Computed values

tetragonal CuSrAs in No. 109, La substitutional on Sr, substituted fraction x = 1/10 | SevenNet-0 (machine-learned potential) | substitution energy: -0.74 eV
trigonal Fe3Cr3GeAs2 in No. 157, Mn substitutional on Fe, substituted fraction x = 1/9 | PET-OMat-S (machine-learned potential) | substitution energy: 0.06 eV
rhombohedral CuRu3Ta2Ti2 in No. 160, Ni substitutional on Cu, substituted fraction x = 1/4 | DFT (r2SCAN) | substitution energy: -0.53 eV
WC-type niobium nitride, Ge substitutional on Nb, substituted fraction x = 1/18 | DFT (r2SCAN) | substitution energy: 5.10 eV
orthorhombic ordered Hf0.25Zr0.5Ti0.25Si2 in No. 38, W substitutional on Zr, substituted fraction x = 1/8 | hybrid DFT (HSE06) | substitution energy: 2.89 eV
phi-In2Ag in No. 140, Ga substitutional on Ag, substituted fraction x = 1/8 | DFT (r2SCAN) | substitution energy: 0.20 eV
Mg3N2 in Ia-3, W substituting for Mg, 1 in 24 | DFT (r2SCAN) | substitution energy: 4.61 eV
hexagonal Sc5Ge3 in No. 193, Sb substitutional on Sc (8-fold site), substituted fraction x = 1/20 | hybrid DFT (HSE06) | substitution energy: 2.51 eV
monoclinic ordered Ge0.125Si0.875 in No. 13, P substitutional on Ge, substituted fraction x = 1/4 | DFT (r2SCAN) | substitution energy: 0.29 eV
A15 V3Pt in Pm-3n, Ga substituting for Pt, 1 in 8 | rev-vdW-DF2 (remark: doubtful: it includes the strain energy of another functional's geometry) | substitution energy: 0.71 eV
wurtz-kesterite SnCoLi2S4, Ni substitutional on Li (site 2 of 2), substituted fraction x = 1/8 | DFT-LDA (remark: doubtful: it includes the strain energy of another functional's geometry) | substitution energy: 2.09 eV
cubic Co3V in No. 221, Nb substitutional on vanadium, substituted fraction x = 1/8 | hybrid DFT (HSE06) | substitution energy: 0.01 eV
rhombohedral AuCo2Si4 in No. 166, Li substitutional on Au, substituted fraction x = 1/4 | hybrid DFT (HSE06) (remark: doubtful: it includes the strain energy of another functional's geometry) | substitution energy: 0.12 eV
orthorhombic Ag3PSe4 in No. 31, Si substitutional on P, substituted fraction x = 1/4 | DFT (PBEsol) | substitution energy: -0.87 eV
Ga2PAs in Pm, Se substituting for P (site 1 of 4), 1 in 8 | DFT (PBEsol) (remark: doubtful) | substitution energy: 0.51 eV
1T-platinum ditelluride, Al substitutional on Pt, substituted fraction x = 1/9 | PET-MAD-S 1.6 (machine-learned potential) | substitution energy: 0.26 eV
hexagonal V2Nb in No. 194, Hf substitutional on vanadium (6-fold site), substituted fraction x = 1/24 | hybrid DFT (HSE06) | substitution energy: 1.62 eV
triclinic Tl2GeSe3 in No. 2, B substitutional on Ge, substituted fraction x = 1/6 | PET-OMat-S (machine-learned potential) | substitution energy: 1.09 eV
tetragonal CrTa2B2 in No. 127, Ga substitutional on B, substituted fraction x = 1/12 | SevenNet-l3i5 (machine-learned potential) | substitution energy: 3.08 eV
hexagonal CuSc4C2Sb in No. 187, Pb substitutional on Sb, substituted fraction x = 1/4 | MACE-MPA-0 (machine-learned potential) | substitution energy: 0.48 eV
trigonal Sn3NbS8 in No. 156, Br substitutional on S (site 3 of 8), substituted fraction x = 1/24 | DFT-LDA (remark: doubtful: it includes the strain energy of another functional's geometry) | substitution energy: -0.16 eV
quadruple perovskite Al4Mn3YO12, Cd substitutional on Mn, substituted fraction x = 1/6 | DFT (r2SCAN) (remark: not the ground state) | substitution energy: 4.03 eV
beta-calcium nitride, Zn substitutional on Ca, substituted fraction x = 1/18 | vdW-DF3-opt2 | substitution energy: 1.52 eV
Pt3VS2Se6, P substitutional on S (next to 3 Pt) in a sheet, substituted fraction x = 1/6 | SevenNet-l3i5 (machine-learned potential) | substitution energy: -0.07 eV
high-pressure cubic palladium(II) fluoride, Al substitutional on Pd, substituted fraction x = 1/8 | DFT (r2SCAN) | substitution energy: -8.45 eV
ordered chalcopyrite zinc tin phosphide, F substitutional on P, substituted fraction x = 1/16 | PET-MAD-S 1.6 (machine-learned potential) | substitution energy: -2.06 eV
trigonal titanium disilicide in No. 153, Mg substitutional on Ti, substituted fraction x = 1/9 | DFT (r2SCAN) | substitution energy: 2.81 eV
tetragonal In5AuLa in No. 123, Al substitutional on In (12-fold site), substituted fraction x = 1/20 | SG4 (remark: doubtful: it includes the strain energy of another functional's geometry) | substitution energy: 0.33 eV
beta-molybdenum diboride in No. 166, Sc substitutional on Mo, substituted fraction x = 1/8 | DFT (r2SCAN) | substitution energy: -0.70 eV
monoclinic monocalcium aluminate in No. 11, Hf substitutional on Al (site 2 of 2), substituted fraction x = 1/8 | DFT (r2SCAN) | substitution energy: 3.05 eV
Y2RuNi3P4 in P-4m2, Sb substituting for P (site 2 of 3), 1 in 16 | vdW-DF-cx (remark: doubtful: it includes the strain energy of another functional's geometry) | substitution energy: 2.51 eV
rock-salt indium monoselenide, Li substitutional on In, substituted fraction x = 1/16 | DFT (PBEsol) | substitution energy: -1.51 eV